First-principles data

Within r2SCAN, an ordered Mg$_{0.75}$Cd$_{0.25}$Rh(11$\bar{2}$3) slab in R$\bar{3}$m, rhombohedral is found to have a surface energy γ of 1.76 J/m^2. The (114) surface of strontium yttrium tantalate (Sr$_{2}$YTaO$_{6}$) in I4/m, tetragonal was studied in r2SCAN, where its surface energy γ equals 1.36 J/m^2. Within r²SCAN+rVV10, the (10-11) surface of Ti3AlC2 in P63/mmc is found to have a surface energy γ of 2.57 J/m^2. The (11-21) surface of Y3Pd2In3 in P-62m was studied in r2SCAN, where its surface energy γ equals 1.07 J/m^2. Within r2SCAN, a PdSi$_{64}$(110) slab in P$\bar{4}$3m, cubic (remark: may be polar) is found to have a surface energy γ of 1.64 J/m^2. Within r2SCAN, a spinel CuCr$_{2}$Se$_{4}$(210) slab is found to have a surface energy γ of 0.78 J/m^2. a NaAgO(001) slab in I4/mmm, tetragonal was studied in r2SCAN, where its surface energy γ equals 0.42 J/m^2. a BeSnAsP(010) slab in Cc, monoclinic was studied in r2SCAN, where its surface energy γ equals 0.89 J/m^2. Within r²SCAN+rVV10, a SrAg$_{2}$Se$_{2}$(0001) slab in P$\bar{3}$m1, trigonal is found to have a surface energy γ of 0.52 J/m^2. Within r2SCAN, a NaAlTi$_{3}$O$_{8}$(010) slab in Cm, monoclinic is found to have a surface energy γ of 0.95 J/m^2. The (001) surface of Sc3AsTe3 in P21/m was studied in r²SCAN+rVV10, where its surface energy γ equals 0.39 J/m^2. a Ba$_{4}$BiInO$_{8}$(11$\bar{1}$) slab in C2/m, monoclinic was studied in r2SCAN, where its surface energy γ equals 0.81 J/m^2. Within r2SCAN, the (10-1) surface of NiMnIn2O6 in P21/c is found to have a surface energy γ of 1.55 J/m^2. a KBa$_{3}$Bi$_{4}$O$_{12}$(010) slab in Pmm2, orthorhombic was studied in r2SCAN, where its surface energy γ equals 0.62 J/m^2. a Bi$_{3}$AsTe$_{6}$(11$\bar{2}$0) slab in R3m, rhombohedral was studied in r²SCAN+D4, where its surface energy γ equals 0.46 J/m^2. a PbTiS$_{2}$(01$\bar{1}$2) slab in R$\bar{3}$m, rhombohedral was studied in r2SCAN, where its surface energy γ equals 0.41 J/m^2. The (010) surface of Li2Tl2GeTe4 in Fmm2 was studied in r²SCAN+rVV10 (remark: may be polar), where its surface energy γ equals 0.51 J/m^2. a WAl$_{5}$(11$\bar{2}$0) slab in P6$_{3}$22, hexagonal was studied in r2SCAN, where its surface energy γ equals 1.61 J/m^2. Within r2SCAN, the (20-21) surface of Zr3O in P6322 is found to have a surface energy γ of 1.96 J/m^2. Within r2SCAN, an ordered Ga$_{0.5}$Al$_{0.5}$P(112) slab in P$\bar{4}$m2, tetragonal is found to have a surface energy γ of 0.98 J/m^2. Within r²SCAN+rVV10, the (001) surface of SrCaMgP2 in Cmc21 (remark: may be polar) is found to have a surface energy γ of 0.92 J/m^2. a V$_{6}$AlGe(111) slab in Pm$\bar{3}$, cubic was studied in r2SCAN, where its surface energy γ equals 2.30 J/m^2. a calcite-type scandium borate(10$\bar{1}$4) slab in R$\bar{3}$c, rhombohedral was studied in r2SCAN, where its surface energy γ equals 0.96 J/m^2. Within r2SCAN, the (100) surface of LiMgAlMo3O12 in P-1 is found to have a surface energy γ of 0.28 J/m^2. a Na$_{2}$Pd$_{6}$P(110) slab in Fm$\bar{3}$m, cubic was studied in r2SCAN, where its surface energy γ equals 1.33 J/m^2. Within r2SCAN, the (100) surface of silicon monoselenide (SiSe) in P2$_{1}$/c, monoclinic is found to have a surface energy γ of 0.04 J/m^2. Within r2SCAN, a MoPt$_{3}$(021) slab in Pmmn, orthorhombic is found to have a surface energy γ of 2.09 J/m^2. Within r2SCAN, a stannite Cu$_{2}$HgSiTe$_{4}$(103) slab is found to have a surface energy γ of 0.38 J/m^2. The (103) surface of tungsten digermanide (WGe$_{2}$) in I4/mmm, tetragonal was studied in r2SCAN, where its surface energy γ equals 1.77 J/m^2. The (100) surface of La4CoNi in P21/m (no spin) was studied in r2SCAN, where its surface energy γ equals 0.79 J/m^2. Within r2SCAN, a La$_{4}$S$_{3}$(211) slab in I$\bar{4}$3d, cubic is found to have a surface energy γ of 0.89 J/m^2. The (110) surface of Gd4Ga2O9 in P21/c was studied in r2SCAN, where its surface energy γ equals 1.12 J/m^2.